Q: What does hybrid DFT (HSE06) give for Cu$_3$IrIn$_8$ (space group Pm-3m)?
A: The compression modulus is 71 GPa.

Task: estimate the DFT-PBEsol result for orthorhombic BeHgZn3S5 (space group No. 44).
Answer: compression modulus 78 GPa

Task: estimate the DFT-PBEsol result for Pd4In3 (space group R-3).
Answer: compression modulus 136 GPa

Task: estimate the PET-OMat-S+D3(BJ) (machine-learned potential) result for Cd$_3$Hg$_3$SSe$_5$ (space group P3m1).
Answer: compression modulus 49 GPa